Simulation summary

Task: estimate the r2SCAN+DMFT at 600 K with a fixed double counting result for Mn5Ge (Cmmm, orthorhombic).
Answer: magnetic-ion character at the poorer band edge in DMFT, set to 0 if gapless or if a wide band determines the gap 0.00 %

Q: What does r2SCAN give for the (110) surface of monoclinic AlNbO4 (C2/m)?
A: The surface energy γ is 1.0 J/m2.

Q: What does r2SCAN give for NaCuTiS3 (Pnma, orthorhombic)?
A: The volume is 18 Å³/atom.

Q: What does r2SCAN give for K12Au5Bi (Immm, orthorhombic) (remark: the magnetic order is undecided)?
A: The maximum magnetic moment on an individual atom is 0.07 Bohr magnetons, the magnetization is 0.02 T and the absolute spin polarisation at the Fermi level is 29 %.

Q: What does r2SCAN give for ZrMoN2(212) surface (Pnma, orthorhombic)?
A: The work function φ is 3.4 eV.

Task: estimate the HSE06 result for K2Se3 (Cmc21).
Answer: calculated Eg 1.5 eV

Q: What does the RPA on formation and cohesion (on r2SCAN's orbitals) give for Cu2BeSnS4 (I-4, tetragonal)?
A: The E_coh (RPA) is 3.67 eV per atom.

Task: estimate the r2SCAN result for LaZnSbO (P4/nmm, tetragonal).
Answer: bulk modulus K 66 GPa

Q: What does DD-r2SCANH with spin-orbit coupling give for Cd2Zn2TeSe3 (C2, monoclinic)?
A: The calculated Eg is 1.9 eV.

Task: estimate the r2SCAN+DMFT at 600 K result for beta′-LiNiPO4.
Answer: magnetic-ion character at the poorer band edge in DMFT, set to 0 if gapless or if a wide band determines the gap 77 %

Q: What does r2SCAN+U give for double perovskite La2NiIrO6?
A: The net magnetization is 0.1 μ_B/atom.

Q: What does PBEsol+DMFT at 600 K with a fixed double counting, paramagnetic give for Sc3Fe2Si3 (Cmcm)?
A: The paramagnetic DMFT band gap is 0.0 eV, the m*/m_band (DMFT) is 1.29, the Sommerfeld constant per formula unit calculated within DMFT is 12.2 mJ/(mol K²), the maximum DMFT instantaneous local moment √⟨m_z²⟩ is 1.79 Bohr magnetons and the maximum persistent local moment μ_loc (one Cartesian component, paramagnetic DMFT) is 0.35 Bohr magnetons.

Task: estimate the r2SCAN+rVV10 result for TlYSe2(0001) surface (R-3m, rhombohedral).
Answer: ionization potential 4.2 eV

Q: What does r2SCAN give for SrLaMnSbO6 (P21, monoclinic)?
A: The shear modulus of elasticity is 64 GPa and the elastic modulus is 167 GPa.

Task: estimate the r2SCAN result for C15 LaRh2(211) surface.
Answer: surface energy γ 1.6 J/m2

Q: What does r2SCAN+U give for SrV4O8 (P21/c, monoclinic)?
A: The volume is 11 Å³/atom.